harmonic transition-state theory on rev-vdW-DF2 gives the reaction Ru(C6H6)(chd)* → Ru(cyclo[CCHCHCHCHCH])(chd)* + H* on Ru(0001) precovered with 7.5 H per nm² (1.59 nm² cell, chd: 1,3-cyclohexadiene) (remark: this method missed its lab check on clean surfaces' barriers; may be too fast, as any rise to the separated fragments isn't counted) a log10 kf(200 °C) in s⁻¹ of 5.6, a log10 kf(300 °C) in s⁻¹ of 7.0 and a log10 kf(400 °C) in s⁻¹ of 7.9.
harmonic transition-state theory on r2SCAN+rVV10//rev-vdW-DF2 predicts that the dissociation step *Mo(OH)Cl3 → *MoCl3 + *OH on the (110) facet of Mo (remark: the same calculation in rev-vdW-DF2 missed its lab check on barriers; the path may rise further; only an estimate, as no saddle converged; further bonds break past the saddle) has a log10 kf(200 °C) in s⁻¹ of 8.7, a log10 kf(300 °C) in s⁻¹ of 9.4, a log10 kf(400 °C) in s⁻¹ of 9.8 and a log10 of the reverse rate constant in s⁻¹ at 300 °C, per site at unit coverages of 12.9.
harmonic transition-state theory on optB88-vdW//rev-vdW-DF2 predicts that the formation of C* and OH* from CH* and O* on the Ir(211) facet (remark: the same calculation in rev-vdW-DF2 missed its lab check on barriers) has a log10 of the forward rate constant in s⁻¹ at 200 °C, per site at unit coverages of -1.2, a log10 of the forward rate constant in s⁻¹ at 300 °C, per site at unit coverages of 1.3, a log10 of the forward rate constant in s⁻¹ at 400 °C, per site at unit coverages of 3.0 and a log10 of the reverse rate constant in s⁻¹ at 300 °C, per site at unit coverages of 4.4.
harmonic transition-state theory on RPBE//rev-vdW-DF2 gives the reaction Rh(EtCp)(cod)* → Rh(EtCp)* + cod* on Rh(111) (cod: 1,5-cyclooctadiene) (remark: DFT didn't follow the whole path; the reactant is unbound in this method, so this means little) a log10 kf(200 °C) in s⁻¹ of -5.3, a log10 kf(300 °C) in s⁻¹ of -2.0 and a log10 kf(400 °C) in s⁻¹ of 0.3.